First-principles data

gaseous Hf(NMe2)(OH) (name: (dimethylamido)(hydroxo)hafnium) was studied in ωB97X-D3(BJ), where its zero-point energy equals 2.572 eV.
Within RPBE + Boltzmann transport, β-BMo (remark: the same calculation in r2SCAN missed its lab check) is found to have an a-axis phonon-limited resistivity at 673 K of 44.6 μΩ cm, a ρph along the b axis at 673 K of 35.4 μΩ cm, an electrical resistivity due to phonon scattering at 673 K, current along c of 30.0 μΩ cm and an orientationally averaged phonon-limited resistivity at 673 K of 35.7 μΩ cm.